Calculated properties

Compound & Method & Stark dipole [D] \\
\hline
h-BN strained by (−1, −1)% with C replacing B at (1,0) and (1,1) and N at (0,0) and (1,-1), O replacing N at (-1,-1) and Be replacing B at (-1,-1) & r2SCAN Berry phase and orbital centroids & 7.19 \\